Computed values

Formula  Symmetry  Case  Theory  Remark  γ_surf [J m⁻²]
wurtzite CdSe  P63mc  (10-10) surface, 7.5 Å film  rSCAN  doubtful: it includes the strain energy of another functional's geometry  0.3